{"compound": "Ba2PdGa2", "space_group": "C2/m", "system": "(001) surface, 10.6 Å film", "method": "PBEsol", "work function [eV]": 2.49}
{"compound": "V4Rh5", "system": "(100) film, about 8 Å thick ({110} on the underlying cubic axes), with Co for the outermost Rh", "method": "r2SCAN", "remark": "doubtful", "net magnetic moment [μB per atom]": 0.17}
{"compound": "BaRu2O8", "space_group": "No. 12", "system": "(110) face, film thickness 9.4 Å", "method": "LDA", "net magnetic moment [μB per atom]": 0.17}
{"compound": "K2NaRhF6", "space_group": "No. 225", "system": "(110) face, film thickness 5.9 Å", "method": "r2SCAN", "electron affinity [eV]": 2.82}
{"compound": "Mg3Cd2ZnS6", "space_group": "P3m1", "system": "neutral H interstitial, 48-atom cell", "method": "r2SCAN", "remark": "doubtful: the moment doesn't fit the electron count, so bands are partly filled on this k-mesh", "net spin moment of the cell [μB]": 0.778, "largest spin moment on one atom [μB]": 0.065}
{"compound": "MoRh2", "space_group": "Pnma", "system": "(100) surface, 4.7 Å film", "method": "PBEsol", "surface energy [J/m²]": 2.85}
{"compound": "Sc2Co3Al", "system": "film with its surfaces parallel to the (10-10) planes, about 9 Å thick, orientation given in the ordered crystal's axes, with nickel in place of the outermost cobalt", "method": "HSE12s", "density of states within about 0.2 eV of the Fermi level [states/eV per atom]": 0.431, "spin polarisation near the Fermi level [%]": 2.15, "largest spin moment on one atom [μB]": 2.007}
{"compound": "InCrO3", "space_group": "No. 148", "system": "(0001) face, film thickness 9.4 Å", "method": "SevenNet-0 (machine-learned potential)", "surface energy [J/m²]": 0.83}
{"compound": "Ta3W", "space_group": "R-3m", "system": "neutral Ta-on-W antisite, 32-atom cell, W-rich", "method": "HSE06", "remark": "doubtful: it includes the strain energy of another functional's geometry", "formation energy [eV]": 0.01}
{"compound": "YBi5Sc2O12", "space_group": "No. 1", "method": "AM05", "remark": "doubtful: it includes the strain energy of another functional's geometry", "energy of mixing from Y3ScO6 and Bi3ScO6 in the R-3 structure [meV/atom]": 7.854}
{"compound": "Cs2PbCrCl6", "space_group": "No. 87", "system": "Bi_Pb defect, substituted fraction x = 1/4", "method": "AM05", "remark": "doubtful: it includes the strain energy of another functional's geometry", "substitution energy [eV]": 1.20}
{"compound": "WO3", "space_group": "P212121", "system": "Ta substituting for W, 1 in 8", "method": "PBEsol", "remark": "doubtful", "substitution energy [eV]": -0.39}